Computed values

formula	space group	system	method	calculated band gap [eV]	lab value
Al$_{2}$Au	Fm-3m, No. 225	lattice fixed to that of Al$_{2}$Cu	DFT-PBE	0.00	unstrained Al2Au (Fm-3m): band gap = 0 eV (a metal, no gap)